Calculated properties

interstitial H in amorphous InGaZnO4, 64 sampled sites that can trap electrons, Fermi level at the conduction band minimum by HSE06 hybrid DFT (remark: a learned potential made the glass) => share of sites most stable in charge state +1 100 %